Na2TlAgF6 (sodium thallium silver fluoride) (R3) | r²SCAN (remark: without LO-TO splitting) | highest zone-center phonon 425 cm-1
KAlPo2 (I4/mcm) | r2SCAN+rVV10 (remark: without LO-TO splitting) | highest zone-center phonon 310 cm-1
CsClF2 (P63/mmc) | HSE (remark: without LO-TO splitting) | highest zone-center phonon 578 cm-1
Ruddlesden-Popper SrLa2Al2O7 | r²SCAN (remark: without LO-TO splitting) | highest zone-center phonon 759 cm-1
KHCO3 (P1) | r²SCAN (remark: without LO-TO splitting) | highest zone-center phonon 3356 cm-1
NbO2F (P3m1) | r²SCAN (remark: without LO-TO splitting) | highest zone-center phonon 881 cm-1
Co2O3 (R-3c) | r²SCAN (remark: without LO-TO splitting) | highest zone-center phonon 691 cm-1
α-NaVO3 | r²SCAN (remark: without LO-TO splitting) | highest zone-center phonon 993 cm-1
CaGeP2S6 (P21) | r2SCAN+rVV10 (remark: without LO-TO splitting) | highest zone-center phonon 634 cm-1
Ra2SrBr6 (P-62m) | r2SCAN+rVV10 (remark: without LO-TO splitting) | highest zone-center phonon 146 cm-1
Pb2OF2 (P42/nmc) | r²SCAN (remark: without LO-TO splitting) | highest zone-center phonon 482 cm-1
alpha-Li3BN2 | HSE (remark: without LO-TO splitting) | highest zone-center phonon 1733 cm-1
baddeleyite-type TiO2 (P21/c) | r2SCAN+rVV10 (remark: without LO-TO splitting) | highest zone-center phonon 801 cm-1 [measured: TiO2 (rutile, P42/mnm): highest zone-centre phonon 24.78 THz (B2g mode, Raman scattering)]
HoCuSnCl6 (holmium copper tin chloride) (R3) | r²SCAN (remark: without LO-TO splitting) | highest zone-center phonon 289 cm-1
Cs3LaI4Br2 (P42/m) | r2SCAN+rVV10 (remark: without LO-TO splitting) | highest zone-center phonon 159 cm-1
RbNaMo3O10 (rubidium sodium molybdenum oxide) (Pnma) | r²SCAN (remark: without LO-TO splitting) | highest zone-center phonon 995 cm-1
Na-Ca-Bi compound NaCaBi (P4/nmm) | HSE (remark: without LO-TO splitting) | highest zone-center phonon 203 cm-1
paraelectric SbSI | r2SCAN+rVV10 (remark: without LO-TO splitting) | highest zone-center phonon 325 cm-1
K7Na3Cl10 (potassium sodium chloride) (Cmmm) | GGA-PBEsol (remark: without LO-TO splitting) | highest zone-center phonon 200 cm-1
PbO (lead oxide) (P4/nmm) | r2SCAN+rVV10 (remark: without LO-TO splitting) | highest zone-center phonon 421 cm-1
Cs2MgSiO4 (I-4) | r²SCAN (remark: without LO-TO splitting) | highest zone-center phonon 929 cm-1
Ag9Au7S8 (silver gold sulfide) (R-3m) | r²SCAN (remark: without LO-TO splitting) | highest zone-center phonon 376 cm-1
ScZr2O5Br (Pmmn) | r2SCAN+D4 (remark: without LO-TO splitting) | highest zone-center phonon 653 cm-1
TlSr2AsTe4 (Cm) | r2SCAN+rVV10 (remark: without LO-TO splitting) | highest zone-center phonon 176 cm-1
NaLiMoO4 (Imma) | GGA-PBEsol (remark: without LO-TO splitting) | highest zone-center phonon 896 cm-1
LiSCN (Pmn21) | r²SCAN (remark: without LO-TO splitting) | highest zone-center phonon 2051 cm-1
Rb2Te2 (rubidium telluride) (P-62m) | r2SCAN+rVV10 (remark: without LO-TO splitting) | highest zone-center phonon 176 cm-1
RbNaBe2F6 (rubidium sodium beryllium fluoride) (P1) | r2SCAN+rVV10 (remark: without LO-TO splitting) | highest zone-center phonon 942 cm-1
TlCuZrS3 (thallium copper zirconium sulfide) (Cmcm) | r²SCAN (remark: without LO-TO splitting) | highest zone-center phonon 341 cm-1
PbGe2Br3Cl3 (P3) | r2SCAN+rVV10 (remark: without LO-TO splitting) | highest zone-center phonon 286 cm-1
NaRaF3 (Pm-3m) | r2SCAN+rVV10 (remark: without LO-TO splitting) | highest zone-center phonon 469 cm-1
SrGeF (R-3m) | r²SCAN (remark: without LO-TO splitting) | highest zone-center phonon 274 cm-1